First-principles data

With r²SCAN+SOC, we obtain for Cs2CuAuCl6 in I4/mmm an electron effective mass of 0.33 m_e.
With PBEsol+DMFT, we obtain for Ti2ZrMoSe8 in C2/m, No. 12 a max. long-lived d moment (PM state) of 1.186 μ_B and a max. d-shell μ_inst of 2.102 μ_B.
Calculations on Nb2Cr6Sn in Immm with DFT (r2SCAN) yield a V/N of 14 Å3/atom.
With hybrid DFT (HSE06), we obtain for Sc substituting for Al (4-fold site) in Mg2InAl3O8 in C2/m (1 in 6) a calculated maximum bandgap in the neighbourhood of the Fermi energy of 5.199 eV and a calculated energy gap between occupied and unoccupied states of 5.199 eV.
With hybrid DFT (HSE06), we obtain for Ti4CdCu in Pmmn, No. 59 (remark: doubtful: it includes the strain energy of another functional's geometry) an E_form of 0.0 eV/atom.
Calculations on Hg2Zn4SeTe5 in P3m1 with hybrid DFT (HSE06) yield a calculated maximum bandgap in the neighbourhood of the Fermi energy of 0.614 eV and a calculated energy gap between occupied and unoccupied states of 0.614 eV.
With DFT (LDA), we obtain for CaNi4Sn2 (101) in I4/mcm, No. 140 (5.4 Å film) (remark: doubtful: it includes the strain energy of another functional's geometry) a γ_surf of 1.5 J/m^2.
Calculations on HfTeH2 in R3m with DFT (PBEsol) yield a softest optical mode frequency at q = 0 (negative if unstable) of 138.0 cm-1.
With hybrid DFT (HSE06), we obtain for Ti4Bi3Sb in R3, No. 146 a DOS near EF (about ±0.4 eV) of 0.464 states/eV per atom and an enthalpy of mixing ΔH_mix from the P213 end members TiBi and TiSb of 5.116 meV atom⁻¹.
With GAM, we obtain for Y_Sc in Sc2IrAl in Fm-3m, No. 225 (1 in 16) a DOS near EF (about ±0.4 eV) of 0.495 states/eV per atom.
Calculations on Pd4AuSn (100) in C2/m, No. 12 (8.4 Å film) with hybrid DFT (HSE06) (remark: doubtful) yield a work function Φ of 4.5 eV.
With r²SCAN+rVV10, we obtain for an ultrathin sheet of CoCrS2Br2 in P21/m, No. 11 (2 layers) (remark: doubtful) a cleavage energy Ecl of 0.3 J/m^2.
Calculations on Rb2TiF5 (010) in Immm, No. 71 (6.3 Å film) with DFT (LDA) (remark: doubtful: it includes the strain energy of another functional's geometry) yield a γ_surf of 0.5 J/m^2.
Calculations on Cu4InGaAl2S8 in Amm2 with hybrid DFT (HSE06) yield an average bond length from Ga to its 4 closest atoms of 2.319 Å.
Calculations on a neutral Hf interstitial in ScHfCu in I4mm (27-atom cell, from the pure elements) with hybrid DFT (HSE06) (remark: doubtful: it includes the strain energy of another functional's geometry) yield a defect formation energy of 3.2 eV.
With vdW-DF, we obtain for NaLiPdZnO4 in P2/m a V/N of 11 Å3/atom.
Calculations on NbRuNiAl in F-43m, No. 216 with hybrid DFT (HSE06) yield a DOS near EF (about ±0.4 eV) of 0.695 states/eV per atom.
With DFT (PBEsol), we obtain for Cr_Mn in Heusler MnRh2Al (1 in 8) a cell length a of 5.960 Å, an average distance from the impurity site to the 8 nearest atoms of 2.563 Å and a relative change in volume per atom of 0.102 %.
With r²SCAN+D3(BJ)-ATM, we obtain for v_C^{0} (site 2 of 3) in Ti4VAl2C3 in R3m, No. 160 (40-atom cell, from the pure elements) a defect formation energy of 2.6 eV.
Calculations on InAlSbAs (11-20) in P3m1, No. 156 (8.6 Å film) with DFT (PBEsol) yield an E_vac − E_CBM of 3.9 eV.
Calculations on ScZrZn2 (110) in Fm-3m, No. 225 (9.3 Å film) with DFT (LDA) yield a γ_surf of 1.7 J/m^2.
With rev-vdW-DF2, we obtain for Si substituting for Sb in Ba2Mg4Sn3Sb in P-4m2 (1 in 4) (remark: doubtful: it includes the strain energy of another functional's geometry) a substitution energy E_sub of 1.0 eV.
Calculations on CsKPdH4 (100) in I-4m2, No. 119 (15.2 Å film) with DFT (r2SCAN) yield an ionization potential (IP) of 4.5 eV.
Calculations on In4Ga4Al4P11N in Fmm2, No. 42 with DFT (r2SCAN) yield an average bond length from P to its 4 closest atoms of 2.427 Å.
With DFT (r2SCAN), we obtain for ZrFeNiSi2 in I-4m2, No. 119 a V/N of 13 Å3/atom.
Calculations on the (100) surface of LaCu2InGe in P4/nmm (6.4 Å film) with DFT (PBEsol) yield a γ_surf of 1.3 J/m^2.
With HISS, we obtain for CuC3NH4I in P-1, No. 2 a calculated direct band gap of 2.931 eV.
Calculations on Zn_In in ScInS2 in R-3m, No. 166 (1 in 7) with DFT (PBEsol) (remark: doubtful: the cell's symmetry or starting geometry may have kept it from a lower structure) yield a substitution energy E_sub of 1.1 eV.
With hybrid DFT (HSE06), we obtain for the (100) surface of PtNiSi in P4/nmm (12.4 Å film) a DOS near EF (about ±0.2 eV) of 0.202 states/eV per atom.
With DFT (r2SCAN), we obtain for V_Ag^{0} (site 4 of 4) in Ag4CuIn in P3m1, No. 156 (24-atom cell) a mean outward displacement of first-shell atoms from the defect site of -0.072 Å and a maximum host-atom displacement Δr_max of 0.263 Å.
With DFT (LDA), we obtain for a (110) film of ZrRhCuIn (about 9 Å thick, with Au for the outermost Cu) a DOS near EF (about ±0.2 eV) of 0.692 states/eV per atom.
Calculations on Ni2AgIn (10-10) in P-3m1, No. 164 (10.2 Å film) with DFT (PBEsol) yield a γ_surf of 1.4 J/m^2.